First-principles data

Q: What does HSE give for a (100)-oriented film of ScAuAg (~9 Å thick)?
A: The calculated energy band gap is 0.00 eV.

Q: What does HSE03 give for VNi2Te3 in P21/m, No. 11?
A: The calculated energy band gap is 0.00 eV.